Q: What does RPBE give for an intact Al–Sn bond near the interface of amorphous Al₂O₃ on a SnO(001) substrate (0.7 Å into the SnO from interface 1, total charge 0, reaction: Al-Sn + HCl → Al-Cl + H-Sn) (remark: one path at one site in one model; not checked against measurements)?
A: The energy barrier from the initial state to the transition state is 1.01 eV, the activation energy of the reverse reaction is 0.31 eV and the energy of reaction (final minus initial state) is 0.70 eV.

Q: What does hybrid DFT (HSE06) give for a regular C–O bond in the interfacial region of SiO₂ on 4H-SiC(1-100) (0.4 Å into the amorphous SiO2 from interface 1, total charge 0, reaction: C-O + HF → C-F + H-O) (remark: one path at one site in one model; may include a change elsewhere in the stack; not checked against measurements)?
A: The energy barrier from the initial state to the transition state is 2.14 eV, the activation energy of the reverse reaction is 0.97 eV and the energy of reaction (final minus initial state) is 1.16 eV.

Q: What does hybrid DFT (HSE06) give for vacant O site near the boundary between non-crystalline Al₂O₃ and non-crystalline SiO₂ (1.2 Å into the amorphous Al2O3 from interface 2, total charge +1, reaction: H in the O vacancy → the vacancy + H on a nearby anion) (remark: one path at one site in one model; may include a change elsewhere in the stack; more than one step, with one saddle converged; not checked against measurements)?
A: The energy barrier from the initial state to the transition state is 2.60 eV and the activation energy of the reverse reaction is 1.34 eV.

Task: estimate the DFT (r2SCAN) result for a dangling bond on an As atom bonded to one Al, one Ga and one In, near the interface of Al₂O₃ with As-terminated In₀.₅Ga₀.₅As(001) (1.0 Å into the In0.5Ga0.5As from interface 2, the lower As-terminated (001) face of In0.5Ga0.5As against Al2O3, total charge 0, reaction: As• + H2O → As-OH + H) (remark: one path at one site in one model; a route with other bond changes is lower; the released atom ends up bonded, not free; an end point may not be fully relaxed; more than one step, with one saddle converged; the path dips below its start; HSE06 and r2SCAN have different tops; not checked against measurements).
Answer: energy barrier from the initial state to the transition state 1.64 eV

Q: What does hybrid DFT (HSE06) give for Ge dangling bond back-bonded to two Ge and one O near the HfO₂/Ge(001) interface (0.4 Å into the Ge from interface 2, the lower (001) face of Ge against HfO2, total charge 0, reaction: Ge-H + H2O → Ge-OH + H2) (remark: one path at one site in one model; an end point may not be fully relaxed; may include a change elsewhere in the stack; more than one step, with one saddle converged; the path dips below its start; not checked against measurements)?
A: The energy barrier from the initial state to the transition state is 0.31 eV.

Task: estimate the r²SCAN+rVV10 result for oxygen vacancy (V_O) in the vicinity of the SiO₂/Ge(001) interface (0.5 Å into the amorphous SiO2 from interface 1, total charge 0, reaction: Si-Ge + H2O → Si-OH + H-Ge) (remark: one path at one site in one model; may include a change elsewhere in the stack; more than one step, with one saddle converged; not checked against measurements).
Answer: energy barrier from the initial state to the transition state 1.06 eV and activation energy of the reverse reaction 1.33 eV

Q: What does hybrid DFT (HSE06) give for a Ga dangling bond with two As and one O back-bond near the Al₂O₃/Ga-terminated GaAs(001) interface (0.8 Å into the GaAs from interface 1, the upper cation-terminated (001) face of GaAs against Al2O3, total charge 0, reaction: among the atoms of Ga-H + HF, a step that breaks Ga-H, Al-O, Al-O, O-Al and F-H and forms Ga-O, O-Al, O-Al, Al-F, Al-F, Al-O, Al-O and H-H) (remark: one path at one site in one model; a more direct path may be much lower; the start was held apart, and is no minimum; a doubtful saddle; no saddle lies above both ends; not checked against measurements)?
A: The energy barrier from the initial state to the transition state is 0.00 eV.

Task: estimate the hybrid DFT (HSE06) result for a Ge dangling bond back-bonded to three O atoms near the GeO₂/Ge(001) interface (3.7 Å into the amorphous GeO2 from interface 2, total charge 0, reaction: Ge• + HF → Ge-F + H) (remark: one path at one site in one model; the path isn't fully converged; not checked against measurements).
Answer: energy barrier from the initial state to the transition state 1.87 eV and activation energy of the reverse reaction 0.64 eV

Task: estimate the DFT (r2SCAN) result for a Si dangling bond (backed by two Si and one Ge, a model of the Pb1 centre) near the interface of SiO₂ layer on Si₀.₅Ge₀.₅(001) strained to match silicon in-plane (1.0 Å into the Si0.5Ge0.5 from interface 1, total charge 0, reaction: Si• + HCl → Si-Cl + H) (remark: one path at one site in one model; a route with other bond changes is lower; not checked against measurements).
Answer: energy barrier from the initial state to the transition state 1.61 eV and activation energy of the reverse reaction 0.27 eV

Task: estimate the HISS result for an O vacancy near the interface of SiO₂ on Si₀.₇₅Ge₀.₂₅(110) strained to Si (0.1 Å into the Si0.75Ge0.25 from interface 1, total charge 0, reaction: Si-Si + H2 → Si-H + H-Si) (remark: one path at one site in one model; not checked against measurements).
Answer: energy barrier from the initial state to the transition state 2.33 eV, activation energy of the reverse reaction 2.69 eV and energy of reaction (final minus initial state) -0.36 eV

Task: estimate the r²SCAN+rVV10 result for a Si dangling bond with three Si back-bonds in the near-interface region of Si(001) covered by HfO₂ (0.7 Å into the Si from interface 2, the lower (001) face of Si against HfO2, total charge 0, reaction: among the atoms of Si-H + HCl, a step that breaks Si-H, O-H and Hf-Cl and forms Si-Cl, Hf-Cl, Hf-H and H-H) (remark: one path at one site in one model; a more direct path may be much lower; not checked against measurements).
Answer: energy barrier from the initial state to the transition state 1.49 eV and activation energy of the reverse reaction 1.64 eV

Q: What does hybrid DFT (HSE06) give for oxygen vacancy (V_O) in the vicinity of the SiO₂/Si(110) interface (0.1 Å into the Si from interface 1, total charge 0, reaction: Si-Si + H2 → Si-H + H-Si) (remark: one path at one site in one model; not checked against measurements)?
A: The energy barrier from the initial state to the transition state is 2.21 eV, the activation energy of the reverse reaction is 2.48 eV and the energy of reaction (final minus initial state) is -0.27 eV.